Task: estimate the PBE+D3(BJ) result for AuScSSe (P3m1).
Answer: lattice constant a 4.203 Å, density 6.220 g/cm³, mean distance to the nearest neighbour 2.484 Å and mean spacing of the layers 6.158 Å

Task: estimate the MACE-MPA-0 (machine-learned potential) result for neutral antisite Ni on the Mn sublattice in L12 MnNi3 (32-atom supercell, Ni-rich conditions).
Answer: defect formation energy 0.23 eV